Calculated properties

Q: What does HSE06 give for HfPd2In in Fm-3m?
A: The DOS within ~0.2 eV of E_F is 0.458 states/eV per atom and the mean Fermi speed is 5.721 10⁵ m/s.

Q: What does WC give for Co2NiAl in P4/mmm?
A: The DOS within ~0.2 eV of E_F is 1.190 states/eV per atom, the mean Fermi speed is 1.868 10⁵ m/s, the spin polarization around the Fermi energy is -73.52 % and the largest single-site spin moment (m_max) is 1.383 Bohr magnetons.

Q: What does optB88-vdW give for Nb2Ag in Fmmm (on the lattice of Nb2Cu)?
A: The DOS within ~0.2 eV of E_F is 0.624 states/eV per atom and the mean Fermi speed is 5.202 10⁵ m/s.

Q: What does mBEEF give for NbCr2C2 in R-3m?
A: The DOS within ~0.2 eV of E_F is 0.906 states/eV per atom.

Q: What does HSE06 give for FeRhPt4 in Amm2?
A: The DOS within ~0.2 eV of E_F is 0.359 states/eV per atom, the spin polarization around the Fermi energy is -37.85 % and the largest single-site spin moment (m_max) is 3.727 Bohr magnetons.

Task: estimate the PBEsol result for CaZn2Ge2 in C2/m (on the lattice of SrZn2Ge2).
Answer: DOS within ~0.2 eV of E_F 0.156 states/eV per atom and ρ × λ (directional average) 54.77 10⁻¹⁶ Ω m²

Q: What does LDA give for Mo (+0.8% biaxial strain in the (110) plane)?
A: The DOS within ~0.2 eV of E_F is 0.601 states/eV per atom, the mean Fermi speed is 8.128 10⁵ m/s, the energy relative to the unstrained structure is 3.051 meV atom⁻¹ and the average in-plane normal stress (+ tensile, − compressive) is 3.776 GPa.

Task: estimate the HSE06 result for TiNb5In2 in I4/mmm.
Answer: DOS within ~0.2 eV of E_F 0.507 states/eV per atom, G_H 64.40 GPa, VRH Young's modulus 168.7 GPa, elastic constant C11 264.4 GPa, elastic constant C12 87.93 GPa and elastic constant C13 112.7 GPa